DFT results

We ran DD-PBE0 on HSE06 geometries on Os on Sn's site in rutile SnO2 (space group P42/mnm) (charge +3, spin 1/2, about D2h symmetry, nucleus: Sn with 6 O at 2.05 to 2.12 Å, 5.87 Å from the atom with the most spin, mean of 4 alike) (remark: the isotropic part lacks core polarization) and found that its isotropic ¹¹⁹Sn hyperfine coupling a is -14.5 MHz and its axial ¹¹⁹Sn hyperfine coupling b (A∥ = a + 2b) is -1.14 MHz.